Calculated properties

- Mg4ZnHg3F8 in R-3m: DFT-PBEsol D(E) averaged from about 0.4 eV below to about 0.4 eV above E<sub>F</sub> 0.107 states/eV per atom, elastic stiffness coefficient c<sub>11</sub> 76.78 GPa, elastic stiffness coefficient c<sub>12</sub> 18.14 GPa, elastic stiffness coefficient c<sub>13</sub> 4.69 GPa, elastic stiffness coefficient c<sub>33</sub> 7.44 GPa, elastic stiffness coefficient c<sub>44</sub> 0.17 GPa
- SrGeF, (11-20) film, about 8 Å thick (on the ordered crystal's own axes), with Pb for the outermost Ge: HSEsol VBM depth below vacuum 3.58 eV